Calculated properties

| formula | symmetry | system | lab value | functional | remark | result |
|---|---|---|---|---|---|---|
| Pd2Si | P-62m | +1.5% uniaxial strain along [11-20], other dimensions held | unstrained Pd2Si (P-62m): band gap 0 eV (a metal, no gap) | r²SCAN | - | computed band gap 0.00 eV |
| Mg4LaAl3 | P4/mmm | on the lattice of Mg4LaGa3 | - | GGA-PBEsol | - | bulk modulus 64 GPa |
| La2CuO4 | I4/mmm | on the lattice of Gd2CuO4 | - | LDA+U | doubtful: the average over energy may be far from the value at the Fermi level itself, and can even change the other way | density of states within about 0.2 eV of the Fermi level 0.299 states/eV per atom |
| C10HgMn2O10 | P-1, No. 2 | (010)-plane biaxial strain: +3% | - | r2SCAN+rVV10 | - | energy relative to the unstrained cell 1.643 meV/atom; mean in-plane stress, positive in tension 0.554 GPa |
| 6H-SiC | - | under +2.25% shear between [1-100] and [11-20] | unstrained SiC (6H, P63mc): refractive index 2.6 (visible range) | HSE06+BSE | - | reflectance at 589 nm 20.97 %; refractive index at 589 nm 2.689 |
| ordered In0.5GaAl0.5PN | P2, No. 3 | +1% uniaxial strain parallel to [010] | - | GGA-PBEsol | - | density of states within about 0.2 eV of the Fermi level 0.094 states/eV per atom; energy relative to the unstrained cell 0.444 meV/atom; uniaxial stress, positive in tension 0.864 GPa |
| C12H10CuN12 | P-1, No. 2 | (001) biaxial strain, ε_∥ = +1.5%, ε_⊥ = 0 | - | HSE06+D3(BJ) | - | computed band gap 3.78 eV |
| C6H16O4P2 | P-1 | at 2 GPa | - | B1WC | - | computed smallest direct gap 5.606 eV |
| Sn2Ge5Se3Te4 | Cm, No. 8 | - | - | r²SCAN | - | volume 28.4 Å³/atom |
| LaGdNi4Ga2 | P-6m2, No. 187 | - | - | GGA-PBEsol | - | net moment 0.88 μB/atom |
| LiIn3As2S2 | P-4m2, No. 115 | - | - | BEEF-vdW | doubtful: the gap is so narrow that the bands may be inverted | mean electron mass 0.04 m_e |
| CaRhO6Br | P312, No. 149 | - | - | HSE | - | volume 12.2 Å³/atom |
| Cu2MnGeS2Te2 | C2 | - | - | SevenNet-l3i5 (machine-learned potential) | without LO-TO splitting | top optical phonon 290 cm-1 |
| CaInI3 | R3m, No. 160 | - | - | HSE | - | density 3.684 g/cm³; mean distance to the nearest neighbour 3.144 Å; lattice constant a 8.663 Å; lattice constant c 11.14 Å; mean distance from the I site to its 3 nearest neighbours 3.187 Å |
| MgMnFe2N | P4/mmm, No. 123 | - | - | MACE-MPA-0 (machine-learned potential) | - | lowest optical phonon at the zone centre (negative if imaginary) 110.7 cm⁻¹ |
| C12H8Br2AuN4 | P-1, No. 2 | - | - | HSE06+D3(BJ) | - | volume 12.6 Å³/atom |